DFT results

crystal & system & functional & remark & log10 of the site-normalized net reaction rate in s⁻¹ at 150 °C, with competing channels neglected & log10 of the site-normalized net reaction rate in s⁻¹ at 250 °C, with competing channels neglected & log10 of the site-normalized net reaction rate in s⁻¹ at 350 °C, with competing channels neglected \\
\hline
amorphous Al2O3 film surface with an areal OH density of 7.2/nm² & reaction W(CO)6 → W(CO)5* + CO at a full inhibitor layer of aniline (bound by aniline + OH* → C6H6N* + H2O; 4.5 per nm²), at a gas pressure of 10 Pa, in a 1.11 nm² simulation cell & transition-state theory on r²SCAN+rVV10 & not checked against measurements; from a constrained structure, not a true saddle; one patch of a glass that a learned potential made; the final products' energy is unknown; the slab has a lower form; with estimated vibrations & -83.4 & -67.6 & -56.8 \\